Simulation summary

| compound | symmetry | theory | electronic DOS in a window of about ±0.4 eV centered on the Fermi energy [states/eV per atom] |
|---|---|---|---|
| TiWCN | P3 | DFT-HSE06 | 0.263 |